Computed values

- Al₃PdY₃Si₂ (P6̄2m): r²SCAN volume 19.4 Å^3/atom
- C₁₈H₈S₆ (P2₁/c): r2SCAN+rVV10 calculated Eg (direct) 1.74 eV
- GaCu₂SbS₄ (Pmn2₁): r2SCAN shifted to the HSE06 gap calculated absorption edge offset above Eg 0.41 eV, direct absorption onset at α = 10 μm⁻¹ 1.89 eV, α_dir(589 nm) 20 per μm, theoretical maximum power conversion efficiency of a 0.5 μm thick solar cell from direct absorption 20.7 %
- InNi₃Mg₂ (P6₃/mmc): r²SCAN formation enthalpy -0.16 eV atom⁻¹